With DFT (PBEsol), we obtain for orthorhombic yttrium oxide (Pbcn) a structural energy difference relative to the Ia-3 form of 64.57 meV atom⁻¹.